* Pd9Al2Cd (P-3m1): MS-B86bl E_form -0.51 eV per atom
* Al2GaP2N (Imm2, orthorhombic): mBEEF E_form -0.61 eV per atom